Calculated properties

DFT-PBEsol run on MnCu₅ (No. 65) finished: density of states within about 0.2 eV of the Fermi level = 0.441 states/eV per atom, spin polarisation near the Fermi level = -38.32 %, largest spin moment on one atom = 3.499 μB
MVS run on FeNiF₆ (No. 148) (remark: doubtful: the cells may be in different spin or electronic states, so their differences needn't come from the stated change) finished: density of states within about 0.2 eV of the Fermi level = 0.218 states/eV per atom, spin polarisation near the Fermi level = 99.15 %
mBEEF run on HfTiSi (No. 129) finished: density of states within about 0.2 eV of the Fermi level = 0.694 states/eV per atom
MGGAC run on Mn₃FeAl₄ (No. 123) finished: density of states within about 0.2 eV of the Fermi level = 0.675 states/eV per atom, spin polarisation near the Fermi level = -42.05 %, largest spin moment on one atom = 3.163 μB